Computed values

hexagonal LaY intermetallic (space group P-6m2, No. 187); SCAN; density of states within about 0.2 eV of the Fermi level 1.586 states/eV per atom; mean Fermi velocity 3.076 10⁵ m/s
NbAg (space group P4/mmm), -1.5% biaxial strain in the (001) plane; PBEsol; density of states within about 0.2 eV of the Fermi level 0.831 states/eV per atom; mean Fermi velocity 5.888 10⁵ m/s; energy relative to the unstrained cell 6.108 meV/atom; mean in-plane stress, positive in tension -4.191 GPa
rhombohedral titanium tantalum oxide (TiTaO4) (space group R-3m, No. 166); WC; density of states within about 0.2 eV of the Fermi level 0.692 states/eV per atom; spin polarisation near the Fermi level 89.97 %; largest spin moment on one atom 0.700 μB
orthorhombic vanadium molybdenum silicide (VMoSi4) (space group Cmmm, No. 65); PBE; density of states within about 0.2 eV of the Fermi level 0.349 states/eV per atom
TiTaRu2 (space group Fm-3m); SCAN (remark: doubtful); density of states within about 0.2 eV of the Fermi level 0.756 states/eV per atom
Mn2FeNi (space group P4/mmm), -2.25% biaxial strain in the (100) plane; rSCAN; density of states within about 0.2 eV of the Fermi level 0.616 states/eV per atom; mean Fermi velocity 3.897 10⁵ m/s; spin polarisation near the Fermi level -57.28 %; largest spin moment on one atom 3.413 μB
tetragonal LiCu4PAs2 (space group P4/mmm, No. 123); optB86b-vdW; density of states within about 0.2 eV of the Fermi level 0.508 states/eV per atom
BaSiSb2 (space group P3m1), on the lattice of EuSiSb2; PBE; density of states within about 0.2 eV of the Fermi level 0.843 states/eV per atom; mean Fermi velocity 3.251 10⁵ m/s
A15 Mo3Si, shear strain of +3% between the [110] and [001] directions; LDA (remark: doubtful); density of states within about 0.2 eV of the Fermi level 0.489 states/eV per atom
1T-PtTe2; r²SCAN; density of states within about 0.2 eV of the Fermi level 0.389 states/eV per atom
ZrV2N3 (space group Immm); PBE; density of states within about 0.2 eV of the Fermi level 0.723 states/eV per atom
indium telluride (In2Te3), nanosheet; PBE; density of states within about 0.2 eV of the Fermi level 0.389 states/eV per atom